Simulation summary

pristine copper (111) substrate, C atom (in C2H4; bonded to 2 H and C, and to Cu of the surface; one of 2 alike) of the adsorbed product of the step Et* → CH2=CH2* + H* (earlier: Et is adsorbed alone), surface coverage 1.14 nm⁻² / r2SCAN ΔSCF on r2SCAN+rVV10 geometries (remark: not checked against measurements; the product may have lower forms) / core-level C 1s binding-energy shift (relative to C bonded to 3 H and C in gaseous C2H6, after adding the adsorbate-free surface's work function) -1.86 eV / initial-state part of the C 1s shift (relative to C bonded to 3 H and C in gaseous C2H6, after adding the adsorbate-free surface's work function) 2.17 eV / final-state (screening) part of the C 1s shift (relative to C bonded to 3 H and C in gaseous C2H6, after adding the adsorbate-free surface's work function) -4.03 eV
pristine ruthenium (0001) substrate, C atom (in C5H16NSi2; bonded to 3 H and Si; one of 5 alike) of reacted SiMe3(NHSiMe3) (split into C5H16NSi2 (on Ru) and CH3 (on Ru)), surface coverage 0.99 nm⁻² / RPBE ΔSCF on r2SCAN+rVV10 geometries (remark: not checked against measurements; other products may be lower) / core-level C 1s binding-energy shift (relative to C bonded to 3 H and Si in gaseous SiMe3(NHSiMe3), after adding the adsorbate-free surface's work function) -0.69 eV